Calculated properties

| Crystal | Symmetry | Case | Method | Remark | Resistivity ρ at 300 K [μΩ-cm] |
|---|---|---|---|---|---|
| Ta2WMoC4 | Pmm2 | on the lattice of Ta2WMoN4 | r²SCAN | - | 61 |
| Y2InSi | Amm2 | - | PBEsol | - | 35 |
| YCu4Zn2 | I4/mmm | - | r²SCAN | - | 15 |
| Sc2PdCuAl4 | Amm2 | - | PBEsol | - | 25 |
| Zr2Ni4ZnAl | P-3m1 | - | r²SCAN | - | 25 |
| Ca2Sn2SbP | P4mm | - | r²SCAN | - | 37 |
| Rh2PtIn | I4/mmm | - | PBEsol | - | 48 |
| Ta2NbRe | Fm-3m | - | r²SCAN | - | 8 |
| Ni2PdSn | P4/mmm | - | r²SCAN | doubtful | 42 |
| CaZn2GaAl | Imm2 | on the lattice of LaZn2GaAl | PBEsol | - | 12 |
| HfTaSi | Fmmm | - | PBEsol | - | 28 |
| Mg3TiRh4 | R-3m | - | r²SCAN | - | 7 |